## Ir in Fm-3m, Br randomly substituted for Ir, 5.8 defects per 100 lattice sites
GGA-PBEsol results
typical distance from Br to the nearest Br: 3.22 Å
typical distance from Br to the nearest Ir: 2.53 Å
typical distance from Ir to the nearest Ir: 2.67 Å

## Ru in P6₃/mmc, Br randomly substituted for Ru, 3.1 defects per 100 lattice sites
GGA-PBEsol results
typical distance from Br to the nearest Br: 3.65 Å
typical distance from Br to the nearest Ru: 2.54 Å
typical distance from Ru to the nearest Ru: 2.60 Å